First-principles data

amorphous InGaZnO4 with 6.9 OH per nm², MoO2Cl2 adsorbed, 1.16 nm² cell, gas at 10 Pa | transition-state theory on optB88-vdW//r2SCAN+rVV10 (remark: not checked against measurements; one patch of a glass that a learned potential made; the adsorbed molecule has a nearly broken bond; the slab has a lower form) | base-10 logarithm of the equilibrium fractional coverage of the intact adsorbate at 250 °C, without reactions 0.0